Calculated properties

Ag₂CuNiAu₄Sn₄ (space group C2/m); LAK; calculated band gap Eg 0.00 eV